Formula & Symmetry & Case & Theory & Hole mass (harmonic mean over directions) [m_e] \\
\hline
Al2S2Te & I41md & on the lattice of Ga2S2Te & LDA & 1.573 \\